DFT results

- YSi2N3 in Cmcm: r2SCAN meta-GGA volumetric mass density 4.16 g/cc, E_hull (compound itself excluded from the hull) 228 meV atom⁻¹, cohesive energy 5.86 eV atom⁻¹
- InSbO4 in P21/c, spin-restricted: r2SCAN meta-GGA volumetric mass density 6.94 g/cc, cohesive energy 4.43 eV atom⁻¹; vs experiment: InSbO4 (tetragonal, P42/mnm): density 6.89 g/cm³ (calculated from lattice parameters)
- Ru2InSb5 in Pmn21: r2SCAN+rVV10 volumetric mass density 8.20 g/cc, E_hull (compound itself excluded from the hull) 142 meV atom⁻¹, cohesive energy 3.88 eV atom⁻¹, DOS at EF 0.23 per eV per atom
- GaBi in Pnnm: r2SCAN+rVV10 volumetric mass density 7.57 g/cc, cohesive energy 2.72 eV atom⁻¹, DOS at EF 0.049 per eV per atom
- MgNi3Pd4 in P4/mmm: GGA-PBEsol volumetric mass density 9.85 g/cc, E_hull (compound itself excluded from the hull) 44 meV atom⁻¹, DOS at EF 1.27 per eV per atom
- B2 MnZn in Pm-3m: r2SCAN meta-GGA volumetric mass density 7.09 g/cc, cohesive energy 2.46 eV atom⁻¹, DOS at EF 0.375 per eV per atom
- YRuGaSb3 in P4/nmm: r2SCAN+rVV10 volumetric mass density 7.88 g/cc, E_hull (compound itself excluded from the hull) 244 meV atom⁻¹, cohesive energy 4.17 eV atom⁻¹, DOS at EF 0.28 per eV per atom
- RuB3 in P-3m1: r2SCAN meta-GGA volumetric mass density 6.70 g/cc, E_hull (compound itself excluded from the hull) 39 meV atom⁻¹, cohesive energy 6.41 eV atom⁻¹, DOS at EF 0.15 per eV per atom
- Ba2Fe3IrAs4 in P4/nmm: r2SCAN meta-GGA volumetric mass density 7.25 g/cc, E_hull (compound itself excluded from the hull) 130 meV atom⁻¹, cohesive energy 4.25 eV atom⁻¹, DOS at EF 0.25 per eV per atom
- SrLaCrRuO6 in P21: r2SCAN meta-GGA volumetric mass density 6.64 g/cc, E_hull (compound itself excluded from the hull) 7 meV atom⁻¹, cohesive energy 5.87 eV atom⁻¹
- LaRuSiO5 in P212121: r2SCAN meta-GGA volumetric mass density 5.95 g/cc, E_hull (compound itself excluded from the hull) 115 meV atom⁻¹, cohesive energy 6.26 eV atom⁻¹
- Sn2(PO4)Cl in P21: r2SCAN+rVV10 volumetric mass density 4.26 g/cc, E_hull (compound itself excluded from the hull) 6 meV atom⁻¹, cohesive energy 4.78 eV atom⁻¹
- La3Co14Ir in P-62m: r2SCAN meta-GGA volumetric mass density 8.80 g/cc, E_hull (compound itself excluded from the hull) 134 meV atom⁻¹, cohesive energy 4.72 eV atom⁻¹, DOS at EF 0.80 per eV per atom
- Ba2CoAs2 in Ibam: r2SCAN meta-GGA volumetric mass density 5.36 g/cc, E_hull (compound itself excluded from the hull) 108 meV atom⁻¹, cohesive energy 3.84 eV atom⁻¹
- MoMn3AlAs4 in Pm: r2SCAN+rVV10 volumetric mass density 5.92 g/cc, E_hull (compound itself excluded from the hull) 168 meV atom⁻¹, cohesive energy 3.88 eV atom⁻¹, DOS at EF 0.25 per eV per atom
- Na19Sm13Bi8O40 in P1: r2SCAN+rVV10 volumetric mass density 6.55 g/cc, E_hull (compound itself excluded from the hull) 42 meV atom⁻¹